{"formula": "SrTi(AsO4)2", "sg": "P-3, trigonal", "xc": "DFT-r2SCAN", "electron effective mass in the ab plane [m₀]": 2.3, "electron mass parallel to the c-axis [m₀]": 9.6}
{"formula": "Na3TlO2", "sg": "Pnma, orthorhombic", "xc": "DFT-r2SCAN", "electric field gradient Vzz at Tl [×10²¹ V/m²]": -25.7, "η of the EFG at Tl": 0.35}
{"formula": "Hf4NiIr", "sg": "I422", "xc": "DFT-r2SCAN", "cell volume per atom [Å³/atom]": 19}
{"formula": "Rb6H5Cl", "sg": "C2/m", "xc": "r2SCAN+rVV10", "energy offset between the first and second valence bands [eV]": 0.05}
{"formula": "La4Rh3Au", "sg": "Pmm2, orthorhombic", "xc": "DFT-r2SCAN", "real relative permittivity (n² − k²) at 633 nm": 1.8, "imaginary permittivity ε″ at 633 nm": 24}
{"formula": "Ba2CuAmO6", "sg": "I4/mmm, tetragonal", "xc": "r2SCAN shifted to the HSE06 gap", "static index of refraction (electronic only)": 2.60, "electronic dielectric constant": 6.76, "RI at 589 nm": 2.74, "optical birefringence (λ → ∞)": 0.365, "birefringence at 589 nm": 0.891, "direct absorption edge (α = 1 μm⁻¹) [eV]": 1.97}
{"formula": "TaNi6Ga", "sg": "P-6m2, hexagonal", "xc": "DFT-r2SCAN", "real relative permittivity (n² − k²) at 633 nm": 0.32, "imaginary permittivity ε″ at 633 nm": 33}
{"formula": "Dion–Jacobson layered perovskite RbBiNb2O7", "xc": "r2SCAN shifted to the HSE06 gap", "static index of refraction (electronic only)": 2.10, "electronic dielectric constant": 4.41, "RI at 589 nm": 2.16, "optical birefringence (λ → ∞)": 0.030, "birefringence at 589 nm": 0.026, "Abbe number Vd": 26}
{"formula": "Ba2Au5Ga3", "sg": "P-4m2, tetragonal", "xc": "DFT-r2SCAN", "ε2^inter(3 eV)": 6.9, "ε2^inter(5 eV)": 6.2}
{"formula": "Y2CuAgGa2", "sg": "P3m1, trigonal", "xc": "DFT-r2SCAN", "width of the hyperbolic region [eV]": 0.00, "mean imaginary part of the interband dielectric function from 800 to 2500 nm": 38}
{"formula": "Cs3La2PuTe6", "sg": "C2/m", "xc": "r2SCAN+rVV10 shifted to the HSE06 gap", "refractive index along c* at a wavelength of 589 nm": 2.33, "refractive index nb at 589 nm": 2.52, "refractive index along the a axis at 589 nm": 2.52}
{"formula": "Sn4SiS6", "sg": "Cc, monoclinic", "xc": "r2SCAN with spin–orbit coupling", "hole-band spin splitting [meV]": 0.00, "valence-band spin-splitting coefficient α [eV Å]": 0.05, "spin splitting of the conduction band [meV]": 65}
{"formula": "NiCr2S4", "sg": "C2/m", "xc": "DFT-r2SCAN", "shear elastic modulus [GPa]": 54.6, "Young modulus [GPa]": 134, "ν": 0.23, "density [g/cc]": 4.28, "bulk modulus (K) [GPa]": 80.0, "AU": 0.32}
{"formula": "YBiNi2O6", "sg": "R3", "xc": "r2SCAN+U shifted to the HSE06 gap", "calculated absorption edge offset above Eg [eV]": 0.35, "direct absorption edge (α = 10 μm⁻¹) [eV]": 3.11, "optical absorption coefficient for vertical transitions at a wavelength of 589 nm [per μm]": 0.00, "ideal PCE at 0.5 μm absorber thickness (direct transitions only) [%]": 9.8}
{"formula": "NaPuO2(CO3)", "sg": "P6_3/mmc, hexagonal", "xc": "DFT-HSE06", "calculated VBM–CBM gap [eV]": 4.5}
{"formula": "Y2ScMgC", "sg": "P4/mmm, tetragonal", "xc": "DFT-r2SCAN", "number of electrons in occupied 4d states per Y atom": 2.2, "occupied Y 4d band center relative to the Fermi level [eV]": -1.32, "number of electrons in occupied 3d states per Sc atom": 1.7, "occupied Sc 3d band center relative to the Fermi level [eV]": -1.28, "number of electrons in occupied 2p states per C atom": 3.5, "occupied C 2p band center relative to the Fermi level [eV]": -1.95}